DFT results

Q: What does harmonic transition-state theory on r2SCAN+rVV10//rev-vdW-DF2 give for Ti(NH$_3$)I$_2$* dissociation to Ti(NH$_3$)I* + I* on the TiN(100) surface exposing both N and Ti (remark: the same calculation in rev-vdW-DF2 missed its lab check on barriers)?
A: The log₁₀ of the forward rate constant k$_f$ (s⁻¹) at 200 °C is 5.0, the log₁₀ of the forward rate constant k$_f$ (s⁻¹) at 300 °C is 6.5 and the log₁₀ of the forward rate constant k$_f$ (s⁻¹) at 400 °C is 7.6.

Task: estimate the DFT-r2SCAN result for atomic Si(ads) on the Si-terminated (011) plane of MnP-type RhSi (bulk-terminated, minimum-surface-energy termination) (remark: not checked against measurements).
Answer: E$_f$^eff at 300 °C (relative to stoichiometric bulk) 0.43 eV

Task: estimate the LC-ωPBE-D3(BJ)/SMD//B3LYP-D4 result for the aqueous reaction HOOCCOOH + Sn(OH)3(OGa(OH)2(H2O)) → Ga(OH)2(OC(O)(C(O)(OH)))(H2O) + Sn(OH)4 (1 M in pure H2O, no dissociation, no explicit solvent waters) (remark: checked against only a few measurements).
Answer: change in Gibbs energy on reaction at 25 °C -25.0 kJ mol⁻¹

Task: estimate the RPBE//r2SCAN+rVV10 result for the etch step (*N)3Si(OH) + H2O(g) → (*N)2Si(OH)2 + *NH (H2O breaking the Si-N back bond, with a neighbouring group of the surface as the proton's relay) on a-Si$_3$N$_4$ with 4.3 NH$_2$/nm² and 4.3 NH/nm² (site: Si, initial bonds: O 1.65 Å, N 1.74 Å, N 1.75 Å, N 1.77 Å, bond broken: 1.75 Å, cell area: 1.16 nm²) (remark: not checked against measurements; one patch of a glass that a learned potential made; one site of one small amorphous model; the surface is metastable, as it has a lower form).
Answer: reactant adsorption energy (negative if bound) -0.16 eV and reaction energy E$_{rxn}$ of product formation at the best site located, referenced to infinitely separated reactants -0.08 eV

Q: What does ωB97M-V//r2SCAN+rVV10 give for MoO2Cl2 adsorbed on fluorinated bixbyite In2O3(111), with 3.4 bridging F per nm² (coverage 0.56 per nm², intact) (remark: not checked against measurements; a bond of the surface opens)?
A: The E$_{slab}$+ads − E$_{slab}$ − E$_{ads}$,free is -1.95 eV.

Q: What does r2SCAN+rVV10 give for Ti-doped polar orthorhombic ZrO$_2$ (Pca2₁) with Ti on 6.25% of cation sites ((111) epitaxial film, +2% biaxial strain, alloy modeled by one Zr$_{30}$Ti$_2$O$_{64}$ SQS)?
A: The mean q$_B$(Ti) is 2.35 e, the mean q$_B$(Zr) is 2.69 e and the mean q$_B$(O) is -1.33 e.

Q: What does PBE0-D3(BJ) give for the gas-phase reaction Rh(C5Me5)(cod) + H2 → RhH(cod) + C5Me5H (cod: 1,5-cyclooctadiene)?
A: The absolute value of the TS imaginary frequency is 1060 1/cm, the TS H-H distance (bond cleaved) is 1.130 angstrom, the transition-state Rh-C bond length (bond being broken) is 2.731 angstrom, the d$_{TS}$(C-H), forming bond is 1.465 angstrom and the d$_{TS}$(Rh-H), forming bond is 1.630 angstrom.

Q: What does HSE06 on r2SCAN geometries give for an O atom (bonded to 4 In; 3.47 Å from the defect) at interstitial H (charge +1; as a hydroxyl; nearest metals In at 2.6 Å, In at 2.6 Å, In at 2.7 Å, In at 3.2 Å and In at 3.5 Å) in amorphous In-Ga-Zn oxide (In:Ga:Zn = 4:1:1) (remark: such values missed their lab check; a learned potential made the glass; the structure isn't a minimum in HSE06)?
A: The ¹⁷O quadrupolar coupling constant C_Q is 2.87 MHz.